Calculations on Si-site B complexed with H in the vicinity of the Si(001)–Si4O5N2 interface (at a depth of 7.7 Å in the Si from interface 1) with HSE (remark: one site in one model; this method missed its lab check) yield an isotropic Si-29 hyperfine coupling of the atom with the most spin (charge state -1) of -169.3 MHz.
With HSE, we obtain for nitrogen vacancy (V_N) close to the interface between amorphous Al2O3 and amorphous Si3N4 (z = 5.2 Å into a-Si3N4 (z = 0 at interface 2), bonding neighbors: 3 Si) (remark: one site in one model; this method missed its lab check) an isotropic Si-29 hyperfine coupling of the atom with the most spin (charge state -2) of -417.0 MHz.
Calculations on a Si vacancy defect near the (111) Si/Si3N4 interface (0.7 Å into the Si from interface 1, at a site bonded to 1 N + 3 Si) with HSE (remark: one site in one model; this method missed its lab check) yield an isotropic Si-29 hyperfine coupling of the atom with the most spin (charge state -1) of -312.9 MHz.
With HSE, we obtain for a C vacancy near the 4H-SiC/nitrided SiO2 interface, polar faces (6.4 Å into the 4H-SiC from interface 1, the Si face, (0001), of 4H-SiC against nitrided SiO2, at a site bonded to 4 Si) (remark: one site in one model; this method missed its lab check) an isotropic Si-29 hyperfine coupling of the atom with the most spin (charge state -1) of -328.8 MHz.
With HSE, we obtain for a regular Si-Si bond with an added N atom near the SiO2/Si(001) interface (z = 0.2 Å into amorphous SiO2, with z = 0 at interface 2) (remark: one site in one model; this method missed its lab check) an isotropic Si-29 hyperfine coupling of the atom with the most spin (charge state 0) of -295.2 MHz.